1. rhombohedral AlGaO₃ [R3, No. 146], Pb_Ga defect (6-fold site), 1 out of 8: PBE net spin moment of the cell 0.924 μB, largest spin moment on one atom 0.252 μB